First-principles data

[r2SCAN] molybdenum technetium silicide (Mo3Tc2Si3) (P6_3/mcm, #193) (remark: the magnetic order is undecided): magnetic moment = 0.11 μB/atom